First-principles data

When rhombohedral ScAs3S6 [R3m] (with the lattice vectors of ScAs3Se6) is calculated with r2SCAN+D3(BJ) (remark: without LO-TO splitting), the top optical phonon is 344 cm-1.